MgMnSeS (#33); r2SCAN; formation energy per atom -1.3 eV per atom